Calculated properties

rev-vdW-DF2 gives Ni/Si-terminated NiSi(111) with adsorbed CH₃CH₂NHCH₃ a shortest N–Si bond length between adsorbate and surface of 1.98 Å, an adsorbate C–C bond length of 1.52 Å and a maximum C-N bond length within the adsorbate of 1.50 Å.
rev-vdW-DF2 gives SiH₂N(CH₃)₂ on Si-terminated h-MoSi₂(101̄1) (remark: the surface itself rearranges; some starts fell apart, so it may be short-lived) a shortest N–Si bond length between adsorbate and surface of 1.92 Å, a shortest Si–Mo bond length between adsorbate and surface of 2.52 Å, a minimum Si(ads)-Si(surf) bond distance of 2.83 Å, a shortest H–Mo bond length between adsorbate and surface of 1.79 Å, a d_C–N of the adsorbed species of 1.49 Å and a d_N–Si of the adsorbed species of 1.99 Å.